Computed values

Crystal  Case  Theory  Remark  Initial-state Ge 2p binding-energy shift (relative to the mean line inside the Ge) [eV]
nitrided GeO2 on Ge(001)  model's only Ge atom bonded to two Ge, one N and one O in the Ge in a stack  PBEsol on HSE06 geometries  atoms' shifts narrowly missed their lab check; one small model of the interface  0.24